ωB97M-V//ωB97X-D3(BJ) predicts that gaseous SiF3(NMe2) (name: (dimethylamino)trifluorosilane) (remark: not checked against measurements) has an ionisation energy (vertical) of 9.54 eV and an adiabatic ionization energy (AIE) of 8.94 eV.